r²SCAN+rVV10 predicts that NaHgZn2InTe5 (P2_12_12_1, no. 19) has a density of 6.02 g/cc and an E_coh of 2.55 eV atom⁻¹.
DFT-r2SCAN gives BaEuO2 (R-3m, no. 166) a density of 7.29 g/cc, an E_compound − E_competing phases of 22 meV atom⁻¹, an E_coh of 5.35 eV atom⁻¹ and a DOS at the Fermi level of 0.77 per eV per atom.
r²SCAN+rVV10 gives BeSc2Te4 (Fd-3m, no. 227) a density of 5.24 g/cc, an E_coh of 4.31 eV atom⁻¹ and a DOS at the Fermi level of 0.04 per eV per atom.
DFT-r2SCAN predicts that CoGa(BO3)2 (R-3, no. 148) has a density of 4.99 g/cc, an E_compound − E_competing phases of 30 meV atom⁻¹ and an E_coh of 5.81 eV atom⁻¹.
r²SCAN+rVV10 predicts that Cs3SeS4 (C2/m, no. 12) has a density of 3.47 g/cc, an E_compound − E_competing phases of 83 meV atom⁻¹ and an E_coh of 3.05 eV atom⁻¹.
DFT-r2SCAN predicts that delafossite LaCuO2 (R-3m) has a density of 5.38 g/cc, an E_compound − E_competing phases of 19 meV atom⁻¹ and an E_coh of 5.87 eV atom⁻¹.
DFT-r2SCAN predicts that Ti6Al4N3 (R-3m, no. 166) has a density of 4.17 g/cc, an E_compound − E_competing phases of 39 meV atom⁻¹, an E_coh of 5.54 eV atom⁻¹ and a DOS at the Fermi level of 0.42 per eV per atom.
r²SCAN+rVV10 predicts that ZnAlSbTe (Cc, no. 9) has a density of 4.94 g/cc, an E_compound − E_competing phases of 38 meV atom⁻¹ and an E_coh of 3.03 eV atom⁻¹.
DFT-PBEsol predicts that MgTeO3 (Pnma, no. 62) has a density of 5.58 g/cc and an E_compound − E_competing phases of 32 meV atom⁻¹.
DFT-r2SCAN predicts that Fe14Ru4IrGa4Te4 (P4/mmm) has a density of 8.42 g/cc, an E_compound − E_competing phases of 214 meV atom⁻¹, an E_coh of 4.37 eV atom⁻¹ and a DOS at the Fermi level of 0.60 per eV per atom.
DFT-r2SCAN predicts that LiNb2O5 (Cmcm, no. 63) has a density of 4.52 g/cc, an E_compound − E_competing phases of 50 meV atom⁻¹, an E_coh of 6.33 eV atom⁻¹ and a DOS at the Fermi level of 0.14 per eV per atom.
DFT-r2SCAN gives AuCu3-type ScIn3 a density of 7.14 g/cc, an E_compound − E_competing phases of -18 meV atom⁻¹, an E_coh of 3.20 eV atom⁻¹ and a DOS at the Fermi level of 0.52 per eV per atom.
DFT-PBEsol gives K4Sc14S21 (C2/m) a density of 2.83 g/cc, an E_compound − E_competing phases of 24 meV atom⁻¹ and a DOS at the Fermi level of 0.27 per eV per atom.
DFT-r2SCAN gives NaLa4InGe2Te3 (P3m1) a density of 5.38 g/cc and an E_coh of 4.30 eV atom⁻¹.
r²SCAN+rVV10 predicts that CdZnBe3S5 (P2_1, no. 4) has a density of 3.56 g/cc, an E_compound − E_competing phases of 30 meV atom⁻¹ and an E_coh of 4.07 eV atom⁻¹.
r²SCAN+U gives Ni9O10 (C2/m, no. 12) a density of 6.40 g/cc, an E_compound − E_competing phases of 45 meV atom⁻¹ and a DOS at the Fermi level of 0.14 per eV per atom.
r²SCAN+U+rVV10 predicts that MnAlReO7 (P-3) has a density of 5.56 g/cc and an E_compound − E_competing phases of 19 meV atom⁻¹.
r²SCAN+rVV10 predicts that LiZn2InSeS3 (P2/m, no. 10) has a density of 4.07 g/cc, an E_compound − E_competing phases of 91 meV atom⁻¹ and an E_coh of 3.38 eV atom⁻¹.
r²SCAN+rVV10 predicts that Na4SnS4 (P-42_1c, no. 114) has a density of 2.69 g/cc, an E_compound − E_competing phases of -26 meV atom⁻¹ and an E_coh of 3.41 eV atom⁻¹. In the lab, it shows a density of 2.64 g/cm³ (tetragonal, experimental density).
DFT-r2SCAN predicts that Sc2Hf3N6 (C2/m, no. 12) has a density of 8.54 g/cc and an E_coh of 7.02 eV atom⁻¹.
r²SCAN+U+rVV10 gives Ni12O13 (C2/m, no. 12) a density of 6.57 g/cc, an E_compound − E_competing phases of 69 meV atom⁻¹ and a DOS at the Fermi level of 0.20 per eV per atom.
DFT-r2SCAN predicts that Na2CoN (P-3m1, no. 164) has a density of 3.15 g/cc, an E_compound − E_competing phases of -50 meV atom⁻¹ and an E_coh of 3.04 eV atom⁻¹.
r²SCAN+rVV10 gives Ge34Sb5 (P-1, no. 2) a density of 5.43 g/cc, an E_compound − E_competing phases of 63 meV atom⁻¹, an E_coh of 3.84 eV atom⁻¹ and a DOS at the Fermi level of 0.12 per eV per atom.
r²SCAN+rVV10 predicts that Bi2Sn4SiO13 (C2/c, no. 15) has a density of 7.18 g/cc, an E_compound − E_competing phases of 76 meV atom⁻¹ and an E_coh of 4.92 eV atom⁻¹.